Compound & Space group & System & Theory & Remark & Distance from the Nb atom to its nearest neighbour, Se (charge -2) [Å] & Displacement of the Nb atom from the lattice site (charge -2) [Å] & Distance from the Nb atom to its nearest neighbour, Se (charge -4) [Å] & Displacement of the Nb atom from the lattice site (charge -4) [Å] \\
\hline
orthorhombic Sb$_2$Se$_3$ & Pnma, No. 62 & substitutional Nb impurity at the Sb site, substitutional on Wyckoff letter c (multiplicity 4), selenium coordination number 6, mean neighbour distance 2.95 Å & r2SCAN+rVV10 & this charge state isn't settled & 2.62 & 0.13 & 2.74 & 0.63 \\